Simulation summary

CaMgS2 (space group R-3m) was studied in G₀W₀@r2SCAN, where its computed excess of the least direct gap over the band gap by G0W0, before the exciton equals 0.74 eV.

Within r²SCAN, AlCoFe3 (space group No. 166) is found to have a shear modulus of 82 GPa and a Young's modulus of 210 GPa.

Within the Bethe-Salpeter equation (on r2SCAN's bands), LaYO2(O2) (space group Cm) (gap: HSE06) is found to have a binding energy of the lowest singlet exciton by the Bethe-Salpeter equation of 1.904 eV, a height of the first bright exciton above the lowest singlet of 0.000 meV, a separation of the lowest singlet from the first that isn't dark of 0.000 meV, a total oscillator strength of the first bright exciton of 0.16 per nm³, a best-polarised oscillator strength of the first bright exciton of 0.5 per nm³ and a height of the lowest singlet exciton above the lowest triplet of 1015.0 meV.

Within the study of adsorption in HSE06 (starting from r2SCAN's structures), Pd4Se(112) surface (space group No. 114) (remark: on one of two sides that nearly tie) is found to have an adsorption energy of OH by HSE06 of 0.50 eV and an adsorption energy of O less that of OH by HSE06 of 1.29 eV.

Within r²SCAN, rock-salt BiTm(100) surface is found to have a surface energy of 0.6 J/m2.

Nb3V(100) surface (space group No. 63) was studied in r²SCAN, where its surface energy equals 2.2 J/m2.

LaN3Ta (space group No. 74) was studied in r²SCAN, where its volume equals 13 Å³/atom.

AuLaZn3 (space group No. 63) was studied in r²SCAN, where its computed band gap equals 0.0 eV.

BiBr2EuO2 (space group No. 99) was studied in r2SCAN+rVV10, where its computed band gap equals 0.0 eV.

Pt2Mo-type Ni2V(001) surface (non-spin-polarized) was studied in r2SCAN+rVV10, where its surface energy equals 3.4 J/m2.

Within r2SCAN+U+rVV10, MnNi7O16 (space group No. 164) is found to have a volume of 10 Å³/atom.

Within DD-r2SCANH with spin-orbit coupling, In2TeSe2 (space group Cc) is found to have an excess of the least direct gap over the band gap by DD-r2SCANH of 0.00 eV.